First-principles data

Calculations on Ca$_6$Ga$_7$O$_{16}$ (I-43d) with DFT-r2SCAN yield a D$_{calc}$ of 3.53 g/cc, a formation energy with respect to competing phases of 46 meV/atom, a cohesive energy (E$_{coh}$) of 5.22 eV/atom and a DOS(E$_F$) of 0.06 per eV per atom.

With DFT-r2SCAN, we obtain for YScAl (Cmcm) a D$_{calc}$ of 3.70 g/cc, a formation energy with respect to competing phases of 37 meV/atom, a cohesive energy (E$_{coh}$) of 4.23 eV/atom and a DOS(E$_F$) of 0.81 per eV per atom.

With DFT-r2SCAN, we obtain for VFe$_3$Ni$_{12}$ (P4/mmm) a D$_{calc}$ of 8.82 g/cc, a formation energy with respect to competing phases of 15 meV/atom, a cohesive energy (E$_{coh}$) of 4.80 eV/atom and a DOS(E$_F$) of 0.58 per eV per atom.

With r²SCAN+rVV10, we obtain for ordered CdSe$_{0.75}$S$_{0.25}$ (Pmn2$_1$) a D$_{calc}$ of 5.42 g/cc, a formation energy with respect to competing phases of 2 meV/atom and a cohesive energy (E$_{coh}$) of 2.80 eV/atom.

With DFT-r2SCAN, we obtain for BaAg2Al3 (P6/mmm) a D$_{calc}$ of 5.57 g/cc, a formation energy with respect to competing phases of 32 meV/atom and a DOS(E$_F$) of 0.32 per eV per atom.

With DFT-r2SCAN, we obtain for NiPd$_3$Si$_4$ (P2$_1$/m) a D$_{calc}$ of 7.22 g/cc, a formation energy with respect to competing phases of 37 meV/atom, a cohesive energy (E$_{coh}$) of 4.93 eV/atom and a DOS(E$_F$) of 0.26 per eV per atom.

With r²SCAN+rVV10, we obtain for CaCe3Se4 (C2/m) a D$_{calc}$ of 6.02 g/cc, a formation energy with respect to competing phases of 27 meV/atom, a cohesive energy (E$_{coh}$) of 5.42 eV/atom and a DOS(E$_F$) of 0.67 per eV per atom.

Calculations on Ti3P-type Nb$_3$Si (P4$_2$/n) with r²SCAN+rVV10 yield a D$_{calc}$ of 7.53 g/cc, a formation energy with respect to competing phases of 13 meV/atom, a cohesive energy (E$_{coh}$) of 6.77 eV/atom and a DOS(E$_F$) of 0.59 per eV per atom. Measurements on it find a density of 7.52 g/cm³ (Ti3P type, from lattice parameters).

With DFT-r2SCAN, we obtain for TaVC (P3m1) a D$_{calc}$ of 10.92 g/cc, a formation energy with respect to competing phases of 58 meV/atom, a cohesive energy (E$_{coh}$) of 7.32 eV/atom and a DOS(E$_F$) of 0.30 per eV per atom.

Calculations on Ta$_7$B$_4$C$_4$ (Immm) with DFT-r2SCAN yield a D$_{calc}$ of 13.96 g/cc, a formation energy with respect to competing phases of -15 meV/atom, a cohesive energy (E$_{coh}$) of 8.12 eV/atom and a DOS(E$_F$) of 0.17 per eV per atom.

Calculations on ordered CdTe$_{0.8}$S$_{0.2}$ (Imm2) with r²SCAN+rVV10 yield a D$_{calc}$ of 5.66 g/cc, a formation energy with respect to competing phases of 17 meV/atom and a cohesive energy (E$_{coh}$) of 2.53 eV/atom.

With r²SCAN+D4, we obtain for 3R-tantalum carbosulfide (R-3m) a D$_{calc}$ of 9.02 g/cc, a formation energy with respect to competing phases of 14 meV/atom and a DOS(E$_F$) of 0.27 per eV per atom.

With DFT-r2SCAN, we obtain for KSbO$_2$ (C2/c) a D$_{calc}$ of 4.25 g/cc, a formation energy with respect to competing phases of -37 meV/atom and a cohesive energy (E$_{coh}$) of 3.92 eV/atom.

With DFT-r2SCAN, we obtain for U$_2$Ru$_6$B (Fm-3m) a D$_{calc}$ of 13.69 g/cc, a formation energy with respect to competing phases of -61 meV/atom, a cohesive energy (E$_{coh}$) of 6.56 eV/atom and a DOS(E$_F$) of 0.58 per eV per atom.

Calculations on SrAu$_5$Cd (I-4m2) with DFT-r2SCAN yield a D$_{calc}$ of 13.63 g/cc, a formation energy with respect to competing phases of 4 meV/atom, a cohesive energy (E$_{coh}$) of 3.32 eV/atom and a DOS(E$_F$) of 0.33 per eV per atom.

Calculations on silver zinc phosphate (P6$_3$) with DFT-r2SCAN yield a D$_{calc}$ of 4.84 g/cc, a formation energy with respect to competing phases of 29 meV/atom and a cohesive energy (E$_{coh}$) of 4.48 eV/atom.